First-principles data

Calculations on CrPd₅Au₂ (space group I4/mmm, No. 139) with r²SCAN yield a mean interband ε2 from 800 to 2500 nm of 38.